First-principles data

MS1 run on Cd2InBiO6 [No. 146] (remark: doubtful: it includes the strain energy of another functional's geometry) finished: ΔEf = -1.14 eV atom⁻¹